Computed values

Q: What does r2SCAN give for the PtTa–a-Al2O3 interface (remark: a learned potential made the glass; this method failed a lab check: effective work function on HfO₂)?
A: The effective work function is 4.303 eV.

Q: What does r2SCAN give for the crystalline Re–a-HfO2 interface, with 7 O/nm² at the interface (remark: a learned potential made the glass; this method failed its lab check)?
A: The effective work function is 4.879 eV.

Task: estimate the r2SCAN result for the crystalline ZrC–a-HfO2 interface, with 2 O/nm² at the interface (remark: a learned potential made the glass; this method failed its lab check).
Answer: effective work function 3.456 eV

Task: estimate the r2SCAN result for the Ba–a-SiO2 interface (remark: a learned potential made the glass).
Answer: effective work function 2.813 eV and work function of the parted electrode 2.282 eV

Q: What does r2SCAN give for the crystalline PdV–a-ZrO2 interface, with 2 O/nm² at the interface (remark: a learned potential made the glass; this method failed its lab check)?
A: The effective work function is 4.195 eV.

Task: estimate the r2SCAN result for the Mg3Re–a-SiO2 interface (remark: a learned potential made the glass).
Answer: effective work function 3.281 eV and work function of the parted electrode 3.399 eV

Task: estimate the r2SCAN result for Os3W on amorphous SiO2 (remark: a learned potential made the glass).
Answer: effective work function 4.510 eV, work function of the parted electrode 4.790 eV and unrelaxed work of separation 1.143 J/m²

Task: estimate the r2SCAN result for largely disordered Be3Ta on amorphous HfO2 with 4.5 O/nm² between them (remark: a learned potential made the glass; this method failed its lab check).
Answer: effective work function 3.717 eV